Calculated properties

| formula | symmetry | method | ρ_calc [g/cm3] | E_hull (compound itself excluded from the hull) [meV atom⁻¹] | cohesive energy [eV atom⁻¹] | lab value |
|---|---|---|---|---|---|---|
| zinc-blende MgSe | F-43m | r2SCAN+rVV10 | 3.29 | 24 | 3.71 | MgSe (cubic): density = 4.2 g/cm³; MgSe (phase not stated): cohesive energy = 3.43 eV per atom (heats of formation) |